Simulation summary

rev-vdW-DF2 run on reaction Rh(acac)(cod)* → Rh(cod)* + acac* on Rh(111) precovered with 5.7 NH per nm², 1.57 nm² cell, acac: acetylacetonate, cod: 1,5-cyclooctadiene finished: Rh-O separation at the saddle point for the dissociating bond = 2.59 angstrom, magnitude of the imaginary frequency at the transition state in the rigid-slab approximation = 39 cm⁻¹, total net Bader charge of the adsorbed species in the TS geometry = -0.69 e, change in forward activation energy on including zero-point energy = -0.12 eV